Computed values

compound & symmetry & theory & remark & excess enthalpy over a mechanical mixture of Pm$\bar{3}$m WO$_{3}$ and Pm$\bar{3}$m WSe$_{3}$ [meV per atom] \\
\hline
tetragonal WSe$_{2}$O & P4/mmm & PET-OMAD-S (machine-learned potential) & doubtful: the cell and its end members may not have kept one structure & -51.32 \\